clean (110) facet of W, HfCl4 adsorbed on a full inhibitor layer of 2,2,6,6-tetramethyl-3,5-heptanedione (enol) (bound by Hthd → C11H19O2* + ½ H2; 1.3 per nm²), less one molecule per cell,, A = 1.48 nm² per cell
functional: r2SCAN+rVV10
d(Cl_ads–W_surf), shortest: 2.52 Å
d(Hf_ads–W_surf), shortest: 2.75 Å
z-position of the precursor Hf relative to the top heavy atom of the undisturbed layer: -2.0 Å
q_Bader of the adsorbed molecule: -0.75 e